DFT results

1. reaction of TiCl4* with H* to form TiCl3* and HCl* on Si-terminated C49-TiSi2(021) (cell with a < c < b): harmonic transition-state theory on rev-vdW-DF2 (remark: this method missed its lab check on barriers; the path may rise further; only an estimate, as no saddle converged) log₁₀(k_1/s⁻¹), forward step, per site with θ = 1 for each adsorbed reactant, T = 200 °C 6.4, log₁₀(k_1/s⁻¹), forward step, per site with θ = 1 for each adsorbed reactant, T = 300 °C 7.5, log₁₀(k_1/s⁻¹), forward step, per site with θ = 1 for each adsorbed reactant, T = 400 °C 8.2
2. one Ir atom filling a single Ru vacancy 1.3 Å beneath the Al-terminated (100) facet of RuAl: BEEF-vdW on rescaled rev-vdW-DF2 geometries (remark: the same calculation in rev-vdW-DF2 missed its lab check on pure metals; reference state: run without spin, though it may be magnetic) energy of segregation from the corresponding site 4.3 Å deep to this site (negative if favorable) 0.23 eV
3. a-InGaO (In:Ga = 3:1), Ga atom (bonded to 5 O; to 4 O without the defect; 2.86 Å from the defect) at interstitial H (charge -1; as a hydroxyl; nearest metals In at 2.6 Å, In at 2.6 Å, In at 2.7 Å, Ga at 2.8 Å and Ga at 2.9 Å): LAK on r2SCAN geometries (remark: such values missed their lab check; a learned potential made the glass; it may ionize in a larger cell; metals trap two of the electrons, and in HSE06 such forms are almost never as stable as charge +1) gallium-71 quadrupolar coupling C_Q -13.9 MHz
4. aqueous Ge–H oxidation of GeH3-H with HO2⁻ as the oxidizing agent, 3 additional explicit water molecules, 1 M etchant, single-step oxidation: DLPNO-CCSD(T)/CBS//B3LYP-D4 plus ωB97M-V/SMD solvation (remark: this method missed its lab check) G(reactant complex) − G(separated reactants) at 25 °C 16.3 kJ mol⁻¹, Gibbs energy of the transition state relative to the separated reactants (Ge-O forms, H-O forms, Ge-H breaks, O-O breaks and H transfer, 25 °C) 117.4 kJ/mol, ΔG(separated reactants → product complex) at 25 °C -350.4 kJ mol⁻¹